DFT results

[r2SCAN+rVV10//rev-vdW-DF2] the reaction Rh(acac)(CO)2* + H* → Rh(CO)2* + Hacac* on Rh(211), Hacac: acetylacetone (enol), acac: acetylacetonate (remark: the same calculation in rev-vdW-DF2 missed its lab check; the slab's lower magnetic state isn't used): activation barrier from the separately adsorbed reactants = 0.99 eV
[r2SCAN+rVV10//rev-vdW-DF2] conversion of surface-bound cyclo[C(CHCH)CHCHCHCHCH] to cyclo[C(CHC)CHCHCHCHCH] by O adatoms, with OH* as co-product, on Ru(10-11) (remark: the same calculation in rev-vdW-DF2 missed its lab check): activation barrier from the separately adsorbed reactants = 1.37 eV
[optB88-vdW//rev-vdW-DF2] MoO2F2* + B* → MoO2F* + BF* step on the (110) surface of Mo (remark: the same calculation in rev-vdW-DF2 missed its lab check; the barrier may be too low, as DFT didn't follow the whole path; a lower minimum lies just before the saddle): activation barrier from the separately adsorbed reactants = 0.44 eV